Computed values

ordered Sn$_{0.75}$Ge$_{0.25}$Se (space group P2/c, #13), (110)-oriented surface, 10.5 Å thick by PBEsol => electron affinity 3.75 eV
(1 1 0) cubic Cs2NaScH6 surface (space group Fm-3m, #225), 6.3 Å thick film by PBEsol => electron affinity 1.78 eV